Formula; Space group; Functional; Result
rhombohedral Mo2Ni3P; R-3m, No. 166; DFT (r2SCAN); atomic volume 11.8 Å^3/atom
Cmcm YSi(111) on P63mc AlN(10-10); -; r2SCAN+rVV10; "minimum interfacial distance 1.91 angstrom; interface dipole potential -0.122 eV"
P63/mmc Sr(0001) on Fm-3m HfB12(100); -; r2SCAN+rVV10; "work of separation W_sep 2.24 J m⁻²; minimum interfacial distance 2.53 angstrom; CPD -1.90 eV"
Zn0.1875Cd0.8125Se/Cd0.5625Mg0.4375Se, pseudomorphic on Zn0.125Cd0.875Se(001); -; HSE06 + SOC; "conduction band step from Zn0.1875Cd0.8125Se to Cd0.5625Mg0.4375Se 0.423 eV; valence band step from Cd0.5625Mg0.4375Se to Zn0.1875Cd0.8125Se 0.305 eV; calculated band gap Eg of Zn0.1875Cd0.8125Se 1.48 eV; calculated band gap Eg of Cd0.5625Mg0.4375Se 2.21 eV"